Simulation summary

Within PBEsol+U, Cs2PuBr3Cl3 [P1] (remark: doubtful: it includes the strain energy of another functional's geometry) is found to have a mixing energy relative to Cs2PuCl6 and Cs2PuBr6 in the P-3m1 structure of 3.421 meV atom⁻¹.

In6N3PAs2 [P31m, #157] was studied in PET-MAD-S 1.6 (machine-learned potential) (remark: without LO-TO splitting), where its top zone-centre optical mode equals 508 cm-1.

Within BLYP, Ga3AlAsBi3 [Pmm2] is found to have a DOS near EF (about ±0.2 eV) of 0.052 states/eV per atom.

Bi2O2Se (bismuth oxyselenide) [I4/mmm, #139] (under biaxial strain of +2% in the (100) plane) was studied in DFT (PBEsol), where its lowest zone-centre optic mode frequency (negative when imaginary) equals 21.31 cm-1.

RePd2 [Cmcm, #63] was studied in CHGNet 0.3.0 (machine-learned potential), where its cell volume per atom equals 15.1 Å3/atom.

HgInBr [F-43m, #216] was studied in DFT (PBEsol), where its cell volume per atom equals 32.9 Å3/atom.

NaAg3Br3I [P4/mmm, #123] was studied in SG4 (remark: doubtful: the cell and its end members may not have kept one structure), where its mixing energy relative to Na4Br3I and Ag4Br3I in the Pm-3m structure equals 16.96 meV atom⁻¹.

HfNi2Cu [I4/mmm, #139] was studied in MACE-MPA-0 (machine-learned potential), where its cell volume per atom equals 13.4 Å3/atom.